DFT results

When Ba2LaN8SrTi2Zr2 (P4mm, tetragonal) is calculated with r²SCAN+rVV10, the cell volume per atom is 16.1 Å3/atom.